DFT results

ZnSiAsSb (space group R3m), +1% biaxial strain in the (0001) plane
functional: PBE+rVV10L
calculated band gap: 0.00 eV

PtHf (space group P4/mmm)
functional: DFT (PBEsol)
calculated band gap: 0.00 eV

Pb<sub>2</sub>HfSnO<sub>6</sub> (space group P4/mmm, #123)
functional: HSE06@PBE
calculated band gap: 3.63 eV

GaAl<sub>2</sub>P<sub>3</sub> (space group P3m1, #156)
functional: GW (G0W0@PBE)
calculated band gap: 2.18 eV

Co2Pd (space group P-6m2)
functional: PW91
calculated band gap: 0.00 eV

yttrium scandate (YScO<sub>3</sub>) (space group P3m1, #156)
functional: hybrid DFT (HSE06)
calculated band gap: 5.35 eV
experiment: YScO3 (amorphous): band gap = 6.0 eV (film)

In4TeSe2S (space group P3m1)
functional: PBE0@PBE
calculated band gap: 1.21 eV

Hf<sub>6</sub>S<sub>10</sub>TeSe, isolated sheet
functional: GLLB-SC
calculated band gap: 1.46 eV